Calculated properties

Compound  System  Theory  Remark  Result
carbon on Si sites in the tetragonal MoSi2(110) / N-terminated WC-type TaN(0001) coincidence interface  solute coverage 1 atom per 0.71 nm², 4:9 coincidence cell, 0.1° rotation, TaN strained 2.8% and 2.5%  r²SCAN  not checked against measurements; an idealized interface, with no sites tried inside the TaN  segregation energy from a substitutional site in bulk MoSi2 (negative if bound) (most stable site) -1.85 eV
Cu substituting for Si at the coincidence interface of tetragonal MoSi2(110) with Ti-terminated TiN(111)  substituting on the most open Si site, one solute atom per 0.71 nm², matched at 4:9 surface cells, rotated by 0.1°, TiN strained by 0.9% and 0.6%  r²SCAN  not checked against measurements; an idealized interface, with no sites tried inside the TiN  segregation energy from a substitutional site in bulk MoSi2 (negative if bound) -0.13 eV
Al on the Mo site at the (103)[010] symmetric tilt grain boundary in C11b MoSi2  substitutional at the most open Mo site, one solute per 0.99 nm²  r²SCAN  not checked against measurements  segregation energy from a substitutional site in bulk MoSi2 (negative if bound) -0.52 eV